Calculated properties

Formula & Space group & System & Method & Remark & Result \\
\hline
NbMoTe$_{4}$ & - & two-dimensional (2D) nanosheet & r²SCAN & - & formation energy -0.38 eV per atom \\
Ru$_{7}$Rh$_{2}$Ni & P3m1 & -1.5% biaxial strain in the (0001) plane & HISS & - & density of states within about 0.2 eV of the Fermi level 0.619 states/eV per atom; energy relative to the unstrained cell 13.24 meV/atom; mean in-plane stress, positive in tension -11.54 GPa \\
delta-VN & - & at 8 GPa & LDA & - & density of states within about 0.2 eV of the Fermi level 0.746 states/eV per atom; mean Fermi velocity 4.815 10⁵ m/s \\
B$_{7}$As$_{3}$Sb$_{4}$ & R3 & -1.2% biaxial strain in the (0001) plane & HSE06 & - & strain normal to the (0001) plane 0.310 % \\
Co$_{6}$GaAl$_{5}$ & Cmmm & +0.5% biaxial strain in the (001) plane & PBEsol & - & volume 11.3 Å³ per atom \\
TlYbF3 & Pm-3m & - & SevenNet-l3i5 (machine-learned potential) & - & lowest optical phonon at the zone centre (negative if imaginary) 16.47 cm⁻¹ \\
Sc$_{3}$FeGa$_{3}$Ge$_{2}$ & P$\bar{6}$2m & -2% biaxial strain in the (10-10) plane & PBEsol+DMFT & - & largest lasting moment of a d shell in the paramagnet 0.341 μB; largest instantaneous moment of a d shell 1.742 μB; mass enhancement of the quasiparticles 1.171 \\
AgPdNiGa & Pmmm & - & HSE06 & doubtful: it includes the strain energy of another functional's geometry & formation energy -0.28 eV per atom \\